Simulation summary

When a neutral Hf vacancy (11-fold site) in Hf6BGe2 [No. 157] (simulation box of 27 atoms) is calculated with optB86b-vdW, the mean density of states in a window of roughly ±0.4 eV centred on E_F is 0.759 states/eV per atom.
When WNi3 [No. 139] is calculated with r2SCAN, the mean density of states in a window of roughly ±0.2 eV centred on E_F is 0.644 states/eV per atom and the average Fermi velocity is 3.261 10⁵ m/s.